Calculated properties

* transition state of the gas-phase protolysis PtH(CH3)(cod) + H2 → PtH2(cod) + CH4, singlet path, step 1 of 2; cod: 1,5-cyclooctadiene: ωB97X-D3(BJ) H–C distance (bond formed in the reaction) 2.72 angstrom, Mayer bond order of the H–C bond formed in the reaction 0.00
* transition state of the gas-phase protolysis Mo(CH2CHCH2)Cp(CO)2 + (CH3)3CNH2 → Mo((CH3)3CNH)Cp(CO)2 + CH3CHCH2, singlet-state reaction: ωB97X-D3(BJ) r(H–C) for the bond being formed 1.29 angstrom, MBO of the forming H–C bond 0.67